Calculated properties

formula & space group & system & functional & remark & result \\
\hline
WMo3Se8 & P-6m2 & - & GFN1-xTB (tight binding) & - & theoretical smallest direct gap 1.150 eV \\
CoFe & P-6m2 & - & SCAN & - & near-Fermi-level density of states (DOS, window half-width ≈ 0.2 eV) 1.639 states/eV per atom; average vF 2.612 10⁵ m/s \\
Ga5AlPAs5 & P3m1 & +0.5% [1-100] uniaxial strain & PBE & - & direction-averaged hole mass mh (harmonic mean) 0.096 m_0; total energy per atom referenced to zero strain 0.158 meV atom⁻¹; uniaxial stress (+ tensile, − compressive) 0.548 GPa \\
Sr2IrNiO6 & I4/m & at 12 GPa & PBE & - & largest single-site spin moment (m_max) 1.633 μ_B \\
Sb2AsPF & C2/m & -1% (001) biaxial strain & PBE+D3(BJ) & - & cell volume per atom 21.4 Å3/atom \\
Mo4S3Te5 & P3m1 & - & rVV10 & without LO-TO splitting & maximum zone-center phonon frequency (no LO-TO splitting) 382 cm⁻¹ \\
PbZrO3 & Pm-3m & at 5 GPa & PBEsol & without LO-TO splitting & maximum zone-center phonon frequency (no LO-TO splitting) 583 cm⁻¹ \\
BaSrHfZrO6 & F-43m & -2% (001) biaxial strain & r2SCAN & - & density 7.034 g/cc; average nearest-neighbour interatomic distance 2.212 Å; minimum first-shell coordination distance d_min of Sr 2.881 Å; maximum first-shell bond length around strontium 2.926 Å; (001) out-of-plane strain 1.035 % \\